Calculated properties

DFT (r2SCAN) gives the (100) facet of magnesium nickel rhodium boride (Mg₂NiRh₅B₂) (P4/mbm) (Rh-terminated, with Mg beneath) a specific surface energy of 2.2 J/m^2.
DFT (r2SCAN) predicts that the (101) facet of Ni-Pt compound Ni₃Pt (I4/mmm) (terminated by half a plane of Ni, with Ni and Pt beneath) has a specific surface energy of 2.3 J/m^2.